When the (100) surface plane of Li2Mg (Cmcm) (d_slab = 12.2 Å) is calculated with MEAM (force field), the E_surf is 0.50 J m-2. When the (110) surface plane of gamma-TiAl (P4/mmm) (d_slab = 4.0 Å) is calculated with r²SCAN, the E_surf is 1.84 J m-2. When the (001) surface plane of orthorhombic CsAgCl2 (d_slab = 5.8 Å) is calculated with GGA-PBE, the E_surf is 0.11 J m-2. When the (100) surface plane of ScTaO4 (Cmmm) (d_slab = 10.0 Å) is calculated with PET-OMAD-S (machine-learned potential), the E_surf is 2.24 J m-2.